* Na2PbI4 [Cmmm]: r²SCAN+rVV10 shifted to the HSE06 gap onset of direct absorption at 1 per μm 3.75 eV, calculated onset above band gap 0.19 eV, onset of direct absorption at 10 per μm 4.14 eV, direct absorption at 589 nm 0.00 per μm, efficiency of an ideal solar cell 0.5 μm thick by direct absorption 0.4 %
* Li2Te2O5 [Pccn]: r²SCAN shifted to the HSE06 gap onset of direct absorption at 1 per μm 4.39 eV, calculated onset above band gap 0.19 eV, onset of direct absorption at 10 per μm 4.77 eV, direct absorption at 589 nm 0.00 per μm, efficiency of an ideal solar cell 0.5 μm thick by direct absorption 0.0 %
* KBiGeO4 [P2_1/m]: r²SCAN shifted to the HSE06 gap onset of direct absorption at 1 per μm 4.25 eV, calculated onset above band gap 0.02 eV, onset of direct absorption at 10 per μm 5.06 eV, direct absorption at 589 nm 0.00 per μm, efficiency of an ideal solar cell 0.5 μm thick by direct absorption 0.0 %
* Rb6Si10O23 [Amm2]: r²SCAN shifted to the HSE06 gap onset of direct absorption at 1 per μm 6.51 eV, calculated onset above band gap 0.34 eV, onset of direct absorption at 10 per μm 8.30 eV, direct absorption at 589 nm 0.00 per μm, efficiency of an ideal solar cell 0.5 μm thick by direct absorption 0.0 %